| crystal | symmetry | system | functional | theoretical bandgap energy [eV] |
|---|---|---|---|---|
| Ba₅ZnCd₅ | #38 | - | HSE06 | 0.0 |
| YInSeS₂ | #8 | - | HSE06+D3 | 1.3 |
| TaFeGe | #189 | (101̄0) face, 21.4 Å thick film | HSE06 | 0.0 |
| NbMo₈ | #139 | (110) face, 6.7 Å thick film | PBEsol | 0.0 |